We ran r²SCAN+rVV10 on rev-vdW-DF2 geometries on an ordered monolayer of the carboxylic acid C8H8O2 (R-COOH → RCOO* + H*, R = benzyl, H* on a surface anion) on bare AlN(10-10) (3.24 molecules per nm², 1 per cell) (remark: this kind of calculation missed its lab check; such changes were mostly too negative) and found that its change in work function on coating (the step in the vacuum level, with no band bending) is -1.35 eV. We ran BEEF-vdW on rev-vdW-DF2 geometries on an ordered monolayer of the sulfonic acid C18H38O3S (R-SO3H → RSO3* + ½ H2, R = octadecyl) on bare Pt(111) (4.28 molecules per nm², 2 per cell) (remark: this kind of calculation missed its lab check; such changes were mostly too negative; includes a rearrangement of the surface) and found that its change in work function on coating is -1.26 eV. When an ordered monolayer of the carboxylic acid C12H24O3 (R-COOH → RCOO* + ½ H2, R = 11-hydroxyundecyl) on clean Co(0001) (4.76 × 10¹⁴ molecules/cm², 1 per cell) is calculated with r²SCAN+rVV10 on rev-vdW-DF2 geometries (remark: this kind of calculation missed its lab check; such changes were mostly too negative), the change in work function on coating is -2.25 eV. We ran BEEF-vdW on rev-vdW-DF2 geometries on an ordered monolayer of the amine C10H6F17N (R-NH2 → RNH2*, R = 1H,1H,2H,2H-perfluorodecyl) on bare rutile SnO<sub>2</sub>(110) (3.11 × 10¹⁴ molecules/cm², 2 per cell) (remark: this kind of calculation missed its lab check; sensitive to the slab's thickness; such changes were mostly too negative) and found that its change in work function on coating (the step in the vacuum level, with no band bending) is -1.35 eV. We ran optB88-vdW on rev-vdW-DF2 geometries on an ordered monolayer of the thiol C12H26S (R-SH → RS* + ½ H2, R = dodecyl) on bare CoSi2(111), ending in a Si-Co-Si trilayer (4.1 × 10¹⁴ molecules/cm², 2 per cell) (remark: this kind of calculation missed its lab check; such changes were mostly too negative; noisy by about 0.05 eV) and found that its change in work function on coating is -1.64 eV. When an ordered monolayer of the phosphonic acid C2H7O3P (R-PO(OH)2 → RPO3H* + ½ H2, R = ethyl) on bare Ni(111) (4.81 molecules per nm², 1 per cell) is calculated with rev-vdW-DF2 (remark: this kind of calculation missed its lab check; such changes were mostly too negative), the change in work function on coating is -1.29 eV. We ran rev-vdW-DF2 on an ordered monolayer of the alcohol C10H5F17O (R-OH → RO* + H*, R = 1H,1H,2H,2H-perfluorodecyl, H* on a surface anion) on bare tetragonal SrTiO3(001), SrO-ended (2.2 × 10¹⁴ molecules/cm², 2 per cell) (remark: this kind of calculation missed its lab check; such changes were mostly too negative) and found that its change in work function on coating (the step in the vacuum level, with no band bending) is 1.46 eV. When an ordered monolayer of the thiol C18H38S (R-SH → RS* + ½ H2, R = octadecyl) on clean Cu(110) (5.58 × 10¹⁴ molecules/cm², 1 per cell) is calculated with BEEF-vdW on rev-vdW-DF2 geometries (remark: this kind of calculation missed its lab check; without the metal adatoms that real thiolates bind; such changes were mostly too negative; a thicker slab binds a little more weakly), the change in work function on coating is -0.80 eV. We ran optB88-vdW on rev-vdW-DF2 geometries on an ordered monolayer of the thiol C6H5F9S (R-SH → RS* + ½ H2, R = 1H,1H,2H,2H-perfluorohexyl) on bare Au(111) (3.43 molecules per nm², 1 per cell) (remark: this kind of calculation missed its lab check; without the metal adatoms that real thiolates bind; such changes were mostly too negative; noisy by about 0.05 eV; without the herringbone reconstruction) and found that its change in work function on coating is 0.25 eV. We ran r²SCAN+rVV10 on rev-vdW-DF2 geometries on an ordered monolayer of the amine C10H6F17N (R-NH2 → RNH2*, R = 1H,1H,2H,2H-perfluorodecyl) on bare rutile GeO2(110) (2.8 molecules per nm², 1 per cell) (remark: this kind of calculation missed its lab check; sensitive to the slab's thickness; such changes were mostly too negative) and found that its change in work function on coating (the step in the vacuum level, with no band bending) is -1.42 eV. When an ordered monolayer of the carboxylic acid C9H18O2 (R-COOH → RCOO* + H*, R = octyl, H* on a surface anion) on uncoated hexagonal La<sub>2</sub>O<sub>3</sub> (0001) (4.99 × 10¹⁴ molecules/cm², 2 per cell) is calculated with r²SCAN+rVV10 on rev-vdW-DF2 geometries (remark: this kind of calculation missed its lab check; such changes were mostly too negative; includes a rearrangement of the surface), the change in work function on coating (the step in the vacuum level, with no band bending) is -0.45 eV. We ran optB88-vdW on rev-vdW-DF2 geometries on an ordered monolayer of the phosphonic acid C8H19O3P (R-PO(OH)2 → RPO3* + H2, R = octyl) on clean Al(111) (3.63 × 10¹⁴ molecules/cm², 1 per cell) (remark: this kind of calculation missed its lab check; such changes were mostly too negative; noisy by about 0.05 eV; a thicker slab binds a little more weakly) and found that its change in work function on coating is -1.11 eV.